1. orthorhombic Ca$_{2}$Ag$_{5}$Zn$_{5}$ (space group Pmmm), Sr$_{\mathrm{Ca}}$ defect (next to 10 Ag and 8 Zn), site fraction 1/4: HSE06 (remark: doubtful: it includes the strain energy of another functional's geometry) substitution energy 0.0 eV
2. tetragonal dimagnesium titanate, Bi$_{\mathrm{Ti}}$ defect, site fraction 1/4: PBEsol substitution energy 7.5 eV
3. trigonal Nb$_{2}$MoSe$_{2}$Te$_{4}$ (space group P3m1), S$_{\mathrm{Te}}$ defect (site 3 of 4), site fraction 1/16: optB88-vdW (remark: doubtful: it includes the strain energy of another functional's geometry) substitution energy -1.7 eV
4. Sc6Ru5Fe (space group C2/m), Os substituting for Ru (site 1 of 3), 1 in 10: HSE06 (remark: doubtful: it includes the strain energy of another functional's geometry) substitution energy 0.5 eV
5. monoclinic BaSrPtO$_{3}$ (space group C2/m), P$_{\mathrm{O}}$ defect (site 2 of 3), site fraction 1/18: r²SCAN substitution energy 4.7 eV
6. orthorhombic PtNiCuAl (space group Pmmm), Mn$_{\mathrm{Ni}}$ defect, site fraction 1/8: PBEsol substitution energy 0.8 eV
7. hexagonal TaMoS$_{4}$ (space group P$\bar{6}$m2), I$_{\mathrm{S}}$ defect (next to 3 Mo), site fraction 1/16: optB88-vdW substitution energy 1.5 eV
8. VTa2NbC4 (space group R-3m), W substituting for Nb, 1 in 4: PBEsol substitution energy 1.5 eV